Calculated properties

With PET-OMat-S (machine-learned potential), we obtain for the (110) facet of YScN<sub>2</sub> (P4/mmm) (16.6-Å-thick slab) a surface energy of 0.93 J/m².